At the SevenNet-0 (machine-learned potential) level, TaTiCoRu5 (space group Pm) shows a volume of 14.3 Å3/atom.